DFT results

Ni adatom at a close-packed Al(100) step; r²SCAN+rVV10 (remark: this method missed its lab check on metal adatoms; the adatom is metastable, as it's lower once it enters or rearranges the surface); adsorption energy at the step foot, relative to the free atom (negative = bound): -5.102 eV
a single Ag adatom at a B step (with a triangular microfacet) of Os(0001); r²SCAN+rVV10 (remark: this method missed its lab check on metal adatoms); adsorption energy at the step foot, relative to the free atom (negative = bound): -3.449 eV
a single W adatom at an A step (with a square microfacet) of Cu(111); r²SCAN+rVV10 (remark: this method missed its lab check on metal adatoms; the adatom is metastable, as it's lower once it enters or rearranges the surface); adsorption energy at the step foot, relative to the free atom (negative = bound): -4.338 eV
a single Al adatom at a B step (with a triangular microfacet) of Au(111); GGA-PBEsol (remark: the same calculation in r2SCAN+rVV10 missed its lab check on metal adatoms; the adatom is metastable, as it's lower once it enters or rearranges the surface); adsorption energy at the step foot, relative to the free atom (negative = bound): -4.644 eV